r2SCAN meta-GGA predicts that Sc₆Pd₁₆Ge₇ (Fm-3m, #225) has a net magnetic moment μ of 0.00 μB/atom.
r2SCAN meta-GGA gives Na2LaNiAl21O35 (P-1) an E_form of -3.16 eV atom⁻¹.
r2SCAN meta-GGA predicts that MgAl₄As₄Te (P2₁, #4) has a modulus of elasticity in shear of 34 GPa and an elastic modulus (E) of 87 GPa.
r2SCAN meta-GGA predicts that VFe₃B₄ (Pmm2, #25) has a bulk modulus K of 248 GPa.
r²SCANh predicts that Ho3Ga8 (Immm) (remark: 4f moments left out) has a net magnetic moment μ of 0.00 μB/atom.
an optimally tuned hybrid (PBE-based, with a spin-orbit correction) gives ordered Hf₀.₇₅Zr₀.₂₅O₂ (P-1, #2) a min. direct gap minus Eg (optimally tuned hybrid DFT) of 0.07 eV.
r²SCAN+rVV10 gives MgSnGeO4 (Pnma) (no spin) a cell volume per atom of 15.3 A^3/atom.
r2SCAN meta-GGA predicts that Ta₃Au₂N₂ (P6₃/mmc, #194) has a net magnetic moment μ of 0.00 μB/atom.
r2SCAN meta-GGA predicts that MnGa₃Nb₁₁MoO₃₆ (P1, #1) has a volumetric mass density of 5.29 g/cc, an E_hull (compound itself excluded from the hull) of 82 meV atom⁻¹ and an E_coh per atom of 6.28 eV atom⁻¹.
r²SCAN+rVV10 predicts that RaHgTe2 (I4/mcm) has an E_form of -1.07 eV atom⁻¹.
r2SCAN meta-GGA gives Cd₂SnSF₄ (R-3m, #166) a volumetric mass density of 5.83 g/cc, an E_hull (compound itself excluded from the hull) of 93 meV atom⁻¹ and an E_coh per atom of 3.43 eV atom⁻¹.
r²SCAN+rVV10 gives CsHf₂₅C₂₀Sb₁₀ (C2/m, #12) a cell volume per atom of 18.4 A^3/atom.